Computed values

MgSO4·5H2O (P-1) was studied in r2SCAN+SOC, where its magnitude of the valence-band spin splitting equals 0.00 meV, its valence-band spin-splitting constant equals 0.00 eV Å, its conduction-band spin splitting equals 0.00 meV and its spin-splitting parameter α of the conduction band equals 0.00 eV Å. ditantalum pentoxide (Pmma) was studied in r2SCAN+SOC, where its magnitude of the valence-band spin splitting equals 0.00 meV, its valence-band spin-splitting constant equals 0.00 eV Å, its conduction-band spin splitting equals 0.00 meV and its spin-splitting parameter α of the conduction band equals 0.00 eV Å. Within r2SCAN+SOC, C$_{6}$H$_{34}$B$_{20}$N$_{2}$O$_{2}$ (P-1) is found to have a magnitude of the valence-band spin splitting of 0.00 meV, a valence-band spin-splitting constant of 0.00 eV Å, a conduction-band spin splitting of 0.00 meV and a spin-splitting parameter α of the conduction band of 0.00 eV Å. Na$_{2}$H$_{4}$Te$_{2}$O$_{7}$ (P-1) was studied in r2SCAN+SOC, where its magnitude of the valence-band spin splitting equals 0.00 meV, its valence-band spin-splitting constant equals 0.00 eV Å, its conduction-band spin splitting equals 0.00 meV and its spin-splitting parameter α of the conduction band equals 0.00 eV Å. Within r2SCAN+SOC, C$_{12}$H$_{16}$CaCl$_{2}$N$_{4}$O$_{4}$ (C2/c) is found to have a magnitude of the valence-band spin splitting of 0.00 meV, a valence-band spin-splitting constant of 0.00 eV Å, a conduction-band spin splitting of 0.00 meV and a spin-splitting parameter α of the conduction band of 0.00 eV Å. Within r2SCAN+SOC, Rb$_{4}$AuCl$_{3}$ (Cmmm) is found to have a magnitude of the valence-band spin splitting of 0.00 meV, a valence-band spin-splitting constant of 0.00 eV Å, a conduction-band spin splitting of 0.00 meV and a spin-splitting parameter α of the conduction band of 0.00 eV Å. C$_{4}$H$_{4}$Br$_{2}$O$_{4}$ (P2$_{1}$/c) was studied in r2SCAN+SOC, where its magnitude of the valence-band spin splitting equals 0.00 meV, its valence-band spin-splitting constant equals 0.00 eV Å, its conduction-band spin splitting equals 0.00 meV and its spin-splitting parameter α of the conduction band equals 0.00 eV Å. RbInP$_{2}$S$_{7}$ (C2) was studied in r2SCAN+SOC, where its magnitude of the valence-band spin splitting equals 0.00 meV and its conduction-band spin splitting equals 5 meV. RbPbIO$_{6}$ (P6$_{3}$22) was studied in r2SCAN+SOC, where its magnitude of the valence-band spin splitting equals 0.00 meV and its conduction-band spin splitting equals 0.00 meV. Al$_{3}$O$_{4}$F (Cc) was studied in r2SCAN+SOC, where its magnitude of the valence-band spin splitting equals 0.00 meV and its conduction-band spin splitting equals 0.00 meV. Within r2SCAN+SOC, Cs$_{2}$Cu$_{2}$ZrSe$_{4}$ (C222) is found to have a magnitude of the valence-band spin splitting of 43 meV, a conduction-band spin splitting of 0.00 meV and a spin-splitting parameter α of the conduction band of 0.08 eV Å. Within r2SCAN+SOC, CsLiCaCl$_{4}$ (P2$_{1}$/m) is found to have a magnitude of the valence-band spin splitting of 0.00 meV, a valence-band spin-splitting constant of 0.00 eV Å, a conduction-band spin splitting of 0.00 meV and a spin-splitting parameter α of the conduction band of 0.00 eV Å. Within r2SCAN+SOC, K$_{4}$TiS$_{4}$ (P4$_{2}$/nmc) is found to have a magnitude of the valence-band spin splitting of 0.00 meV, a valence-band spin-splitting constant of 0.00 eV Å, a conduction-band spin splitting of 0.00 meV and a spin-splitting parameter α of the conduction band of 0.00 eV Å. Within r2SCAN+SOC, TlCa$_{2}$AcSe$_{4}$ (P2/m) is found to have a magnitude of the valence-band spin splitting of 0.00 meV, a valence-band spin-splitting constant of 0.00 eV Å, a conduction-band spin splitting of 0.00 meV and a spin-splitting parameter α of the conduction band of 0.00 eV Å. TlBeCl$_{3}$ (C2/m) was studied in r2SCAN+SOC, where its magnitude of the valence-band spin splitting equals 0.00 meV, its valence-band spin-splitting constant equals 0.00 eV Å, its conduction-band spin splitting equals 0.00 meV and its spin-splitting parameter α of the conduction band equals 0.00 eV Å. AgCuAl$_{2}$Se$_{4}$ (I-42m) was studied in r2SCAN+SOC, where its magnitude of the valence-band spin splitting equals 0.00 meV, its conduction-band spin splitting equals 0.00 meV and its spin-splitting parameter α of the conduction band equals 0.09 eV Å.